DFT (r2SCAN) run on amorphous InGaZnO4 cooled from the melt at 3 K/ps, Zn atom (bonded to 4 O; 2.08 Å from the defect) at an O vacancy holding one H (charge +1; as H on metal; the missing O was bonded to 2 In and 1 Zn; nearest metals Zn at 2.1 Å, In at 2.1 Å, In at 2.1 Å, Ga at 3.0 Å and Zn at 3.5 Å) (remark: not checked against measurements; a learned potential made the glass; without the cell's charged background, about 0.2 eV higher per unit of positive charge; with the core hole its sign may differ) finished: Zn 1s BE shift (initial state only) vs. mean Zn BE of the defect-free film = 0.51 eV, initial-state ΔBE(Zn 1s) vs. the same atom without the defect = 0.60 eV